Calculated properties

formula; system; method; remark; result
zinc–osmium neutral-atom pair in isolation; head-on impact, CM-frame energies, lowest electronic state obtained; scalar-relativistic PBE0; "not checked against measurements; lacks spin-orbit coupling, which matters here"; "turning-point distance for a collision energy of 1 eV 1.990 Å; turning-point distance for a collision energy of 3 eV 1.852 Å; turning-point distance for a collision energy of 10 eV 1.622 Å; turning-point distance for a collision energy of 30 eV 1.378 Å; turning-point distance for a collision energy of 100 eV 1.105 Å"
rhodium–tellurium neutral-atom pair in isolation; head-on impact, CM-frame energies, lowest electronic state obtained; scalar-relativistic MP2; not checked against measurements; "turning-point distance for a collision energy of 1 eV 1.848 Å; turning-point distance for a collision energy of 30 eV 1.466 Å; turning-point distance for a collision energy of 100 eV 1.218 Å"
aluminum–antimony neutral-atom pair in isolation; head-on impact, CM-frame energies, lowest electronic state obtained; scalar-relativistic Hartree-Fock; "not checked against measurements; the basis may hold a barely bound electron too tightly"; turning-point distance for a collision energy of 3000 eV 0.3652 Å
calcium–antimony neutral-atom pair in isolation; head-on impact, CM-frame energies, lowest electronic state obtained; scalar-relativistic MP2; not checked against measurements; "turning-point distance for a collision energy of 1000 eV 0.606 Å; turning-point distance for a collision energy of 3000 eV 0.4129 Å"
gallium–xenon neutral-atom pair in isolation; head-on impact, CM-frame energies, lowest electronic state obtained; scalar-relativistic ωB97M-V; not checked against measurements; "turning-point distance for a collision energy of 1000 eV 0.657 Å; turning-point distance for a collision energy of 3000 eV 0.4656 Å"
copper–strontium neutral-atom pair in isolation; head-on impact, CM-frame energies, lowest electronic state obtained; scalar-relativistic LDA; not checked against measurements; "turning-point distance for a collision energy of 1 eV 1.872 Å; turning-point distance for a collision energy of 3 eV 1.741 Å; turning-point distance for a collision energy of 10 eV 1.519 Å; turning-point distance for a collision energy of 30 eV 1.285 Å; turning-point distance for a collision energy of 100 eV 1.024 Å; turning-point distance for a collision energy of 300 eV 0.805 Å"
isolated neutral Ca–Ca diatomic system; head-on impact, CM-frame energies, lowest electronic state obtained; scalar-relativistic r2SCAN; not checked against measurements; "turning-point distance for a collision energy of 1000 eV 0.4778 Å; turning-point distance for a collision energy of 3000 eV 0.3123 Å"
an isolated pair of neutral Ti and Sb atoms; lowest electronic state found, head-on collision, by centre-of-mass energy; scalar-relativistic r2SCAN; not checked against measurements; "turning-point distance for a collision energy of 300 eV 0.855 Å; turning-point distance for a collision energy of 1000 eV 0.609 Å; turning-point distance for a collision energy of 3000 eV 0.4228 Å"
germanium–cadmium neutral-atom pair in isolation; head-on impact, CM-frame energies, lowest electronic state obtained; scalar-relativistic r2SCAN; not checked against measurements; "turning-point distance for a collision energy of 1 eV 2.004 Å; turning-point distance for a collision energy of 3 eV 1.858 Å; turning-point distance for a collision energy of 10 eV 1.626 Å; turning-point distance for a collision energy of 30 eV 1.383 Å; turning-point distance for a collision energy of 100 eV 1.118 Å; turning-point distance for a collision energy of 300 eV 0.886 Å"
arsenic–iridium neutral-atom pair in isolation; head-on impact, CM-frame energies, lowest electronic state obtained; scalar-relativistic r2SCAN; "not checked against measurements; lacks spin-orbit coupling, which matters here"; "turning-point distance for a collision energy of 1 eV 1.704 Å; turning-point distance for a collision energy of 3 eV 1.656 Å; turning-point distance for a collision energy of 10 eV 1.541 Å; turning-point distance for a collision energy of 30 eV 1.373 Å; turning-point distance for a collision energy of 100 eV 1.142 Å; turning-point distance for a collision energy of 300 eV 0.911 Å"
lithium–gold neutral-atom pair in isolation; head-on impact, CM-frame energies, lowest electronic state obtained; scalar-relativistic PBE0; not checked against measurements; "turning-point distance for a collision energy of 1 eV 1.543 Å; turning-point distance for a collision energy of 3 eV 1.441 Å; turning-point distance for a collision energy of 10 eV 1.244 Å; turning-point distance for a collision energy of 30 eV 1.015 Å; turning-point distance for a collision energy of 100 eV 0.757 Å; turning-point distance for a collision energy of 300 eV 0.545 Å"
an isolated pair of neutral Ti and Rb atoms; lowest electronic state found, head-on collision, by centre-of-mass energy; scalar-relativistic ωB97M-V; not checked against measurements; "turning-point distance for a collision energy of 1000 eV 0.560 Å; turning-point distance for a collision energy of 3000 eV 0.3867 Å"
vanadium–lanthanum neutral-atom pair in isolation; head-on impact, CM-frame energies, lowest electronic state obtained; scalar-relativistic Hartree-Fock; not checked against measurements; turning-point distance for a collision energy of 3000 eV 0.439 Å
niobium–cesium neutral-atom pair in isolation; head-on impact, CM-frame energies, lowest electronic state obtained; scalar-relativistic r2SCAN; not checked against measurements; "turning-point distance for a collision energy of 1000 eV 0.711 Å; turning-point distance for a collision energy of 3000 eV 0.509 Å"
lithium–barium neutral-atom pair in isolation; head-on impact, CM-frame energies, lowest electronic state obtained; scalar-relativistic r2SCAN; not checked against measurements; "turning-point distance for a collision energy of 1 eV 2.137 Å; turning-point distance for a collision energy of 3 eV 1.795 Å; turning-point distance for a collision energy of 10 eV 1.447 Å; turning-point distance for a collision energy of 30 eV 1.130 Å; turning-point distance for a collision energy of 100 eV 0.796 Å; turning-point distance for a collision energy of 300 eV 0.558 Å"
vanadium–rhenium neutral-atom pair in isolation; head-on impact, CM-frame energies, lowest electronic state obtained; scalar-relativistic PBE0; "not checked against measurements; lacks spin-orbit coupling, which matters here"; "turning-point distance for a collision energy of 1 eV 1.562 Å; turning-point distance for a collision energy of 3 eV 1.506 Å; turning-point distance for a collision energy of 10 eV 1.393 Å; turning-point distance for a collision energy of 30 eV 1.242 Å; turning-point distance for a collision energy of 100 eV 1.037 Å"
selenium–tin neutral-atom pair in isolation; head-on impact, CM-frame energies, lowest electronic state obtained; scalar-relativistic PBE0; not checked against measurements; "turning-point distance for a collision energy of 1000 eV 0.664 Å; turning-point distance for a collision energy of 3000 eV 0.4699 Å"
an isolated pair of neutral Ga and Pd atoms; lowest electronic state found, head-on collision, by centre-of-mass energy; scalar-relativistic ωB97M-V; not checked against measurements; "turning-point distance for a collision energy of 1 eV 1.798 Å; turning-point distance for a collision energy of 3 eV 1.710 Å; turning-point distance for a collision energy of 10 eV 1.546 Å; turning-point distance for a collision energy of 30 eV 1.344 Å; turning-point distance for a collision energy of 100 eV 1.098 Å; turning-point distance for a collision energy of 300 eV 0.857 Å"
potassium–tungsten neutral-atom pair in isolation; head-on impact, CM-frame energies, lowest electronic state obtained; scalar-relativistic LDA; "not checked against measurements; lacks spin-orbit coupling, which matters here"; "turning-point distance for a collision energy of 1 eV 2.050 Å; turning-point distance for a collision energy of 3 eV 1.872 Å; turning-point distance for a collision energy of 10 eV 1.611 Å; turning-point distance for a collision energy of 30 eV 1.360 Å; turning-point distance for a collision energy of 100 eV 1.075 Å"
an isolated pair of neutral Au and Bi atoms; lowest electronic state found, head-on collision, by centre-of-mass energy; scalar-relativistic Hartree-Fock; "not checked against measurements; lacks spin-orbit coupling, which matters here"; "turning-point distance for a collision energy of 1 eV 2.224 Å; turning-point distance for a collision energy of 3 eV 2.083 Å; turning-point distance for a collision energy of 10 eV 1.856 Å; turning-point distance for a collision energy of 30 eV 1.615 Å; turning-point distance for a collision energy of 100 eV 1.337 Å"
copper–technetium neutral-atom pair in isolation; head-on impact, CM-frame energies, lowest electronic state obtained; scalar-relativistic MP2; not checked against measurements; "turning-point distance for a collision energy of 1 eV 1.855 Å; turning-point distance for a collision energy of 3 eV 1.735 Å; turning-point distance for a collision energy of 1000 eV 0.606 Å; turning-point distance for a collision energy of 3000 eV 0.4312 Å"
boron–iodine neutral-atom pair in isolation; head-on impact, CM-frame energies, lowest electronic state obtained; scalar-relativistic MP2; not checked against measurements; "turning-point distance for a collision energy of 1 eV 1.560 Å; turning-point distance for a collision energy of 3 eV 1.496 Å; turning-point distance for a collision energy of 10 eV 1.354 Å; turning-point distance for a collision energy of 30 eV 1.152 Å; turning-point distance for a collision energy of 100 eV 0.872 Å; turning-point distance for a collision energy of 300 eV 0.630 Å"
zirconium–lead neutral-atom pair in isolation; head-on impact, CM-frame energies, lowest electronic state obtained; scalar-relativistic PBE0; not checked against measurements; "turning-point distance for a collision energy of 300 eV 0.991 Å; turning-point distance for a collision energy of 1000 eV 0.740 Å; turning-point distance for a collision energy of 3000 eV 0.538 Å"
zirconium–lutetium neutral-atom pair in isolation; head-on impact, CM-frame energies, lowest electronic state obtained; scalar-relativistic ωB97M-V; not checked against measurements; "turning-point distance for a collision energy of 1000 eV 0.693 Å; turning-point distance for a collision energy of 3000 eV 0.513 Å"
silicon–titanium neutral-atom pair in isolation; head-on impact, CM-frame energies, lowest electronic state obtained; scalar-relativistic MP2; not checked against measurements; turning-point distance for a collision energy of 3000 eV 0.2838 Å
silver–lead neutral-atom pair in isolation; head-on impact, CM-frame energies, lowest electronic state obtained; scalar-relativistic CCSD(T); "not checked against measurements; lacks spin-orbit coupling, which matters here"; "turning-point distance for a collision energy of 1 eV 2.090 Å; turning-point distance for a collision energy of 3 eV 1.978 Å; turning-point distance for a collision energy of 10 eV 1.780 Å; turning-point distance for a collision energy of 30 eV 1.551 Å; turning-point distance for a collision energy of 100 eV 1.279 Å"
an isolated pair of neutral Nb and La atoms; lowest electronic state found, head-on collision, by centre-of-mass energy; scalar-relativistic ωB97M-V; not checked against measurements; "turning-point distance for a collision energy of 1 eV 1.864 Å; turning-point distance for a collision energy of 3 eV 1.801 Å; turning-point distance for a collision energy of 10 eV 1.664 Å; turning-point distance for a collision energy of 30 eV 1.478 Å; turning-point distance for a collision energy of 100 eV 1.222 Å; turning-point distance for a collision energy of 300 eV 0.967 Å"
argon–iodine neutral-atom pair in isolation; head-on impact, CM-frame energies, lowest electronic state obtained; scalar-relativistic MP2; not checked against measurements; "turning-point distance for a collision energy of 1 eV 2.500 Å; turning-point distance for a collision energy of 3 eV 2.188 Å; turning-point distance for a collision energy of 10 eV 1.825 Å; turning-point distance for a collision energy of 30 eV 1.490 Å; turning-point distance for a collision energy of 100 eV 1.162 Å; turning-point distance for a collision energy of 300 eV 0.863 Å"
an isolated pair of neutral V and Co atoms; lowest electronic state found, head-on collision, by centre-of-mass energy; scalar-relativistic r2SCAN; "not checked against measurements; r2SCAN's free V atom has a configuration that isn't the lowest in CCSD(T); r2SCAN's free Co atom has a configuration that isn't the lowest in CCSD(T)"; "turning-point distance for a collision energy of 1 eV 1.455 Å; turning-point distance for a collision energy of 3 eV 1.383 Å; turning-point distance for a collision energy of 10 eV 1.254 Å; turning-point distance for a collision energy of 30 eV 1.097 Å; turning-point distance for a collision energy of 100 eV 0.889 Å"
zirconium–silver neutral-atom pair in isolation; head-on impact, CM-frame energies, lowest electronic state obtained; scalar-relativistic CCSD(T); not checked against measurements; "turning-point distance for a collision energy of 1000 eV 0.686 Å; turning-point distance for a collision energy of 3000 eV 0.4845 Å"
carbon–iridium neutral-atom pair in isolation; head-on impact, CM-frame energies, lowest electronic state obtained; scalar-relativistic PBE0; not checked against measurements; "turning-point distance for a collision energy of 300 eV 0.646 Å; turning-point distance for a collision energy of 1000 eV 0.445 Å; turning-point distance for a collision energy of 3000 eV 0.2967 Å"
calcium–silver neutral-atom pair in isolation; head-on impact, CM-frame energies, lowest electronic state obtained; scalar-relativistic ωB97M-V; not checked against measurements; "turning-point distance for a collision energy of 1000 eV 0.592 Å; turning-point distance for a collision energy of 3000 eV 0.4032 Å"